Simulation summary

CCHCH2CCCH2CH2CHO* + O* -> CCHCH2CCCH2CH2CO* + OH* on Ru (0001) was studied in harmonic transition-state theory on RPBE//rev-vdW-DF2 (remark: a lower path, on which other bonds change too, may exist), where its log10(kf/s⁻¹) at 200 °C, per site at unit coverages equals -2.2, its log10(kf/s⁻¹) at 300 °C, per site at unit coverages equals 0.5, its log10(kf/s⁻¹) at 400 °C, per site at unit coverages equals 2.4 and its log₁₀(k_−1/s⁻¹), reverse step, per site with θ = 1 for each reacting adsorbate, T = 300 °C equals 0.3.

Within harmonic transition-state theory on r2SCAN+rVV10//rev-vdW-DF2, MoBr* + H* -> Mo* + HBr* on molybdenum(321) (remark: the same calculation in rev-vdW-DF2 missed its lab check on barriers; no saddle, and the path may rise further) is found to have a log10(kf/s⁻¹) at 200 °C, per site at unit coverages of -18.2, a log10(kf/s⁻¹) at 300 °C, per site at unit coverages of -12.5 and a log10(kf/s⁻¹) at 400 °C, per site at unit coverages of -8.5.